Computed values

## rhombohedral CaNi$_2$P$_2$O$_8$ (No. 148)
DD-RSH-CAM results
calculated widest DOS gap near the Fermi level E$_F$: 8.212 eV
calculated energy of the lowest unoccupied state relative to the highest occupied state: 8.212 eV
highest spin magnetic moment among all atomic sites: 1.857 μ_B

## Mg4Zn4S5Se3 (P3m1), neutral Se vacancy (site 3 of 3), 48-atom cell
vdW-DF-cx results
calculated widest DOS gap near the Fermi level E$_F$: 1.644 eV
calculated energy of the lowest unoccupied state relative to the highest occupied state: 1.644 eV

## tetragonal Fe$_2$Ge$_3$ (No. 116), neutral $\mathrm{V_{Fe}}$ center (site 2 of 3), 40-atom supercell
HSE06 results
remark: doubtful: the run may have ended in a false, metastable or unconverged electronic or spin state
calculated widest DOS gap near the Fermi level E$_F$: 0.234 eV
calculated energy of the lowest unoccupied state relative to the highest occupied state: 0.234 eV

## cubic MgO (No. 225), $\mathrm{Ga_{Mg}}$ center, on 1 of 16 sublattice sites
DD-PBE0 results
remark: doubtful: the moment doesn't fit the electron count, so bands are partly filled on this k-mesh
calculated widest DOS gap near the Fermi level E$_F$: 4.442 eV
calculated energy of the lowest unoccupied state relative to the highest occupied state: 0.000 eV
total magnetization of the cell: 0.750 μ_B
highest spin magnetic moment among all atomic sites: 0.341 μ_B
measured: undoped MgO (rock-salt, Fm-3m): band gap = 7.8 eV (approximate)

## rhombohedral Mo$_2$SSe$_2$Te (No. 160), neutral $\mathrm{S_{Te}}$ center, 24-atom supercell
HISS results
calculated widest DOS gap near the Fermi level E$_F$: 0.797 eV
calculated energy of the lowest unoccupied state relative to the highest occupied state: 0.797 eV

## orthorhombic CaLaCuSSe$_2$ (No. 63), $\mathrm{Sc_{Ca}}$ center, on 1 of 6 sublattice sites
HSE06 results
calculated widest DOS gap near the Fermi level E$_F$: 1.560 eV
calculated energy of the lowest unoccupied state relative to the highest occupied state: 0.000 eV

## Sc4InAlN6 (P2/m)
r2SCAN results
calculated widest DOS gap near the Fermi level E$_F$: 1.226 eV
calculated energy of the lowest unoccupied state relative to the highest occupied state: 1.226 eV

## CsBaIrH6 (F-43m)
HSEsol results
calculated widest DOS gap near the Fermi level E$_F$: 4.075 eV
calculated energy of the lowest unoccupied state relative to the highest occupied state: 4.075 eV